## I1 Pt6 Te7 (No. 160), far configuration
DFT (PBEsol) results
density of electronic states g(E) within roughly 0.4 eV on either side of the Fermi level: 0.346 states/eV per atom

## Au1 Ca2 Ga1 (No. 123)
DFT (r2SCAN) results
V/N: 24.0 Å^3/atom

## Heusler TiCu2Al, Ga_Ti defect, with 25% gallium
PBEsol+DMFT results
highest long-lived on-site d-electron moment in the paramagnetic (PM) phase: 0.228 Bohr magnetons
highest instantaneous on-site magnetic moment of the d electrons: 1.663 Bohr magnetons

## AuCu5Sn6 (P-31m)
PET-OMat-S (machine-learned potential) results
bulk elastic modulus: 70 GPa